Computed values

With optPBE-vdW, we obtain for Cd2Hg2STe3 (Cm) a formation energy from the elements of -0.3 eV atom⁻¹.
With MS-PBEl, we obtain for a (001) film of SrCa4Au2 (about 8 Å thick (on the ordered crystal's own axes), with Ba for the outermost Ca) a WF of 2.1 eV.
Calculations on the neutral Fe_Al defect in ScFe4Ga4Al4 (I4/mmm, No. 139) (periodic cell with 26 atoms) with HSE06 yield a DOS near EF (about ±0.4 eV) of 0.293 states/eV per atom, a spin polarisation of the electronic states near the Fermi level of -21.10 %, a net magnetic moment of the simulation cell (spin only) of 21.36 Bohr magnetons and a largest local magnetic moment (spin contribution) of 2.961 Bohr magnetons.
With SOGGA11, we obtain for the In_Al defect in Ag4Zn2Al (Cmmm, No. 65) (1 of 4 replaced) (remark: doubtful) a DOS near EF (about ±0.4 eV) of 0.281 states/eV per atom.
Calculations on the (11-20) surface of FeCoPtNi (R3m, No. 160) (5.2 Å thick) with r2SCAN yield a total magnetic moment per atom of 1.6 μB/atom.
With HSE03, we obtain for the (100) surface of SrRhZn (P4/nmm, No. 129) (9.0 Å thick) a WF of 3.0 eV.
With PET-MAD-S 1.6 (machine-learned potential), we obtain for In4Al4N2AsP5 (Imm2) a longitudinal wave velocity of the polycrystalline aggregate of 5.684 km/s, a S-wave velocity of the polycrystalline material of 3.112 km/s and a Debye characteristic temperature from elastic data of 378.3 K.
With HSEsol+SOC, we obtain for the (100) surface of hafnium oxide (Pbcn, No. 60) (9.8 Å thick) a VBM depth below vacuum of 8.5 eV.
With LDA, we obtain for SrAg3Ga4 (P4/mmm, No. 123) a DOS near EF (about ±0.4 eV) of 0.399 states/eV per atom.
With PBEsol, we obtain for the (110) surface of CoNi2Zn (P4/mmm, No. 123) (5.3 Å thick) a surface energy of 2.3 J/m^2.
Calculations on the (110) surface of Cr3Si4 (I4/mmm, No. 139) (6.4 Å thick) with r2SCAN yield a surface energy of 1.9 J/m^2.
With r2SCAN, we obtain for ordered Mg0.5Zn0.5SiP2 (I-4, No. 82) a mean atomic volume of 20 Å³ per atom.